Computed values

At the HSE06@PBE level, antifluorite sodium sulfide shows a computed band gap of 3.50 eV.
According to hybrid DFT (HSE06), trigonal ordered AlAs0.75Sb0.25 [P3m1] has a computed band gap of 1.20 eV.
According to HSE06@PBE, PbFCl-type CaFCl ((001) plane strained biaxially by +3%) has a computed band gap of 7.36 eV.
According to HSEsol, cubic cobalt monosilicide [P213] (lattice parameters set to OsSi values) (remark: doubtful: the step to a band edge, which was taken from another method's bands, may not hold here) has a computed band gap of 0.00 eV.
At the hybrid DFT (HSE06) level, antifluorite potassium selenide [Fm-3m] (at 4 GPa) shows a computed band gap of 3.36 eV.
According to HSE06@PBE, PbCl2-type barium chloride has a computed band gap of 6.33 eV.
According to HSE06@PBE, trigonal As2 Be2 Ca1 [P-3m1] has a computed band gap of 1.35 eV.
At the DFT (r2SCAN) level, zinc-blende AlAs [F-43m] shows a computed band gap of 1.82 eV. Experimentally, it has a band gap of 2.17 eV (298 K).